| crystal | space group | method | remark | formation energy from the elements [eV per atom] |
|---|---|---|---|---|
| Ag6AlAs | Pmm2 | DFT (PBE) | - | 0.01 |
| FeBi2SnO6 | Cm | DFT (r2SCAN) | not the ground state; doubtful: it includes the strain energy of another functional's geometry | -1.37 |
| orthorhombic Al5 Ta3 | Pmmm | PET-OMAD-S (machine-learned potential) | - | -0.24 |
| L12 Fe3Pt | Pm-3m | vdW-DF-cx | doubtful: it includes the strain energy of another functional's geometry | -0.04 |
| orthorhombic Ga2 N3 Y1 | Immm | DFT (PBEsol) | doubtful: it includes the strain energy of another functional's geometry | -0.66 |
| trigonal ordered SnTiS3.5Se0.5 | P3m1 | PET-MAD-S 1.6 (machine-learned potential) | doubtful: it includes the strain energy of another functional's geometry | -0.73 |
| KNbH3 | Pm-3m | DFT (PBE) | - | 0.23 |
| Pb5Zr3Ti2O15 | R3m | DFT (PBE) | - | -2.42 |